Crystal, Symmetry, Case, Functional, Result
hexagonal MnFe₃, "P6₃/mmc, #194", -, r2SCAN, density of states at the Fermi level 0.86 per eV per atom
cubic ZrNiPtIn, "F4̄3m, #216", -, r2SCAN, cell volume per atom 17 A^3/atom
Ca2SnVO6, P21/c, -, r²SCAN+U, B/G 1.90; speed of sound (longitudinal) 7.79 km s⁻¹; transverse wave speed c_T 4.33 km s⁻¹; average sound speed v_avg 4.83 km s⁻¹; Θ_D 635 K; amorphous limit of the lattice thermal conductivity 1.8 W/m·K
monoclinic Nb₇S₁₂, "C2/m, #12", -, r²SCAN+rVV10, average Bader volume of Nb 13.0 Å³; average Bader volume of S 22.2 Å³
orthorhombic uranyl bromide, "Pnma, #62", -, HSE06, theoretical band gap 2.6 eV
rhombohedral KTlGa₂Cl₈, "R3̄, #148", -, r²SCAN+rVV10, average Bader volume of K 22.3 Å³; average Bader volume of Tl 32.6 Å³; average Bader volume of Ga 10.8 Å³; average Bader volume of Cl 32.8 Å³
tetragonal BaIrSn₃, "I4mm, #107", -, r2SCAN, "ε″ (interband, 3 eV) 11; ε″ (interband, 5 eV) 8.9"
AcSbS, P4/nmm, -, r²SCAN+rVV10, "ε″ (interband, 3 eV) 2.8; ε″ (interband, 5 eV) 8.5"
monoclinic Pb₂OsO₅(OH), "Cm, #8", -, r2SCAN, minimum O–H interatomic distance 0.98 angstrom; minimum Os–O interatomic distance 1.74 angstrom; minimum Pb–O interatomic distance 2.45 angstrom
tetragonal ScMgAg₂, "P4/mmm, #123", -, r2SCAN, real part ε_1 of the complex permittivity for 633 nm light -0.67; imaginary dielectric function ε_2(633 nm) 12
triclinic SnW₃(PO₄)₆, "P1, #1", -, r²SCAN+U, B/G 1.43; speed of sound (longitudinal) 5.02 km s⁻¹; transverse wave speed c_T 3.02 km s⁻¹; average sound speed v_avg 3.34 km s⁻¹; Θ_D 413 K; amorphous limit of the lattice thermal conductivity 1.1 W/m·K
La2Ru3, Fdd2, -, r2SCAN, bulk resistivity times mean free path along the axis where the product is largest 87.0 ×10⁻¹⁶ Ω m²
rhombohedral CsTl₂AsCl₆, "R3̄, #148", -, r²SCAN+rVV10, m_e* in the ab plane 3.0 m₀; electron effective mass m_e* along the c direction 3.2 m₀
tetragonal Sr₅Pb₃, "I4/mcm, #140", -, r2SCAN, "ε″ (interband, 3 eV) 9.3; ε″ (interband, 5 eV) 4.4"
cubic Ga₇Sn, "Fm3̄m, #225", recoil-free γ-ray resonance absorption by tin-119, r2SCAN, tin isomer shift referenced to SnO₂ or CaSnO₃ 2.59 mm/s; Sn quadrupole splitting 0.00 mm/s
SrMg2PtGe, I4mm, -, r2SCAN, average Bader volume of Sr 19.7 Å³; average Bader volume of Mg 7.2 Å³; average Bader volume of Pt 41.1 Å³; average Bader volume of Ge 37.1 Å³